First-principles data

| Formula | Case | Theory | Remark | Bader charge of the attacked Ga [e] | Bader charge of the leaving O [e] | Bader charge of the molecule's O [e] | Bader charge of the transferred H [e] |
|---|---|---|---|---|---|---|---|
| non-crystalline InGaZnO$_{4}$ | reaction Ga-O + CH3OH → Ga-OCH3 + H-O of one molecule with one Ga-O bond, product, at a typical 2.01 Å Ga–O bond, attacked Ga bonded to 5 O, leaving O to 2 Ga and 2 Zn at 89°, 106° and 126° to the bond | r²SCAN+rVV10 | a learned potential made the glass; other bonds change too; the molecule falls apart with no barrier | 1.89 | -1.31 | -1.23 | 0.66 |